DFT results

When LiAg2F6 (C2/c, monoclinic) is calculated with r2SCAN meta-GGA, the density is 4.79 g/cm³, the energy above competing phases is 38 meV/atom and the cohesive energy is 3.06 eV/atom.
In experiments on OsPS (P21/c), the density is 9.24 g/cm³ (arsenopyrite type, 298 K, X-ray density). We ran r²SCAN+rVV10 on OsPS (P21/c, monoclinic) and found that its density is 9.19 g/cm³ and its cohesive energy is 5.72 eV/atom.
We ran DFT (PBE) on K2Sc2SnS6 (P-31m) and found that its density is 2.81 g/cm³ and its cohesive energy is 4.25 eV/atom.
We ran DFT (PBE) on ZrCoSi3 (Cmmm, orthorhombic) and found that its density is 5.17 g/cm³, its energy above competing phases is 4 meV/atom, its cohesive energy is 5.63 eV/atom and its states at Fermi level is 0.33 per eV per atom.
We ran r2SCAN meta-GGA on LiMgAlF6 (P-31c, trigonal) and found that its density is 3.32 g/cm³, its energy above competing phases is 31 meV/atom and its cohesive energy is 5.04 eV/atom.
When NiTcCl6 (R-3, rhombohedral) is calculated with r²SCAN+rVV10, the density is 3.76 g/cm³, the energy above competing phases is 43 meV/atom and the cohesive energy is 3.46 eV/atom.
When Gd3ScO6 (R-3, rhombohedral) is calculated with DFT (PBE), the density is 6.82 g/cm³, the energy above competing phases is -5 meV/atom and the cohesive energy is 6.88 eV/atom.
When Sr8Cu4Mn3O20 (P4/mmm, tetragonal) is calculated with r²SCAN+rVV10, the density is 5.46 g/cm³, the energy above competing phases is 129 meV/atom, the cohesive energy is 5.03 eV/atom and the states at Fermi level is 0.19 per eV per atom.
In the lab, ErCuS2 (orthorhombic ErCuS2 type, P212121) shows a density of 6 g/cm³ (X-ray density). We ran r2SCAN meta-GGA on ErCuS2 (Pnma, orthorhombic) and found that its density is 6.07 g/cm³ and its energy above competing phases is -13 meV/atom.
We ran r2SCAN meta-GGA on Ta2RhIrSn2 (Pmma, orthorhombic) and found that its density is 14.36 g/cm³, its energy above competing phases is 333 meV/atom, its cohesive energy is 6.03 eV/atom and its states at Fermi level is 0.60 per eV per atom.
When Mg2Rh10H3 (P-3m1, trigonal) is calculated with r2SCAN meta-GGA, the density is 10.20 g/cm³, the energy above competing phases is 23 meV/atom, the cohesive energy is 4.49 eV/atom and the states at Fermi level is 0.72 per eV per atom.
We ran r²SCAN+U on chromium niobate (CrNbO4) (Cmmm, orthorhombic) and found that its density is 5.33 g/cm³.
Experiment gives AlO(OH) (diaspore, Pnma) a density of 3.378 g/cm³ (298 K, X-ray density). When boehmite (aluminum oxyhydroxide) (Cmc21, orthorhombic) is calculated with r²SCAN+D4, the density is 3.15 g/cm³ and the energy above competing phases is 12 meV/atom.
We ran r²SCAN+rVV10 on Sr3Zr2O5(O2)2 (Cmc21, orthorhombic) and found that its density is 5.25 g/cm³, its energy above competing phases is 42 meV/atom and its cohesive energy is 6.14 eV/atom.
We ran r2SCAN meta-GGA on Li3TeS3Br (R3m, rhombohedral) and found that its density is 2.83 g/cm³, its energy above competing phases is 31 meV/atom and its cohesive energy is 3.15 eV/atom.
When Tc4Al11 (P-1, triclinic) is calculated with r2SCAN meta-GGA, the density is 5.27 g/cm³, the energy above competing phases is 74 meV/atom, the cohesive energy is 4.74 eV/atom and the states at Fermi level is 0.38 per eV per atom.
Measurements on LiMn2O4 (spinel, Fd-3m) find a density of 4.2 g/cm³ (theoretical (X-ray) density). When lithium manganese oxide (LiMn2O4) (Imma, orthorhombic) is calculated with r²SCAN+U, the density is 4.26 g/cm³ and the energy above competing phases is 3 meV/atom.
We ran rev-vdW-DF2 on strontium fluoroiodide (SrIF) (P4/nmm, tetragonal) and found that its density is 4.87 g/cm³ and its energy above competing phases is -52 meV/atom.
When Bi2Ni6O11 (P-1, triclinic) is calculated with r²SCAN+U, the density is 7.34 g/cm³ and the energy above competing phases is 86 meV/atom.
When PbBiO2Cl (perite, Cmcm) is measured, the density is 8.16 g/cm³. When PbBiO2Cl (Cmmm) is calculated with r²SCAN+rVV10, the density is 8.32 g/cm³ and the cohesive energy is 4.02 eV/atom.
We ran DFT-LDA on L21 Co2NbAl and found that its density is 7.94 g/cm³ and its states at Fermi level is 0.71 per eV per atom.
When Cs2Te (Pnma) is measured, the density is 4.3 g/cm³ (pycnometric). We ran optB86b-vdW on Cs2Te (Fm-3m) and found that its density is 3.80 g/cm³.
As measured, Cr2GaN (P63/mmc) has a density of 6.82 g/cm³ (hexagonal, calculated from lattice parameters). We ran DFT (PBEsol) on Cr2GaN MAX phase and found that its density is 7.15 g/cm³ and its states at Fermi level is 0.68 per eV per atom.
When Na2ZnGeO4 (Pc) is calculated with DFT (PBE), the density is 3.72 g/cm³, the energy above competing phases is -21 meV/atom and the cohesive energy is 4.15 eV/atom.